Simulation summary

| compound | symmetry | functional | remark | hole effective mass (harmonic mean over directions) [m₀] |
|---|---|---|---|---|
| MgCd2STe2 | Cm | GGA-PBEsol | doubtful | 0.258 |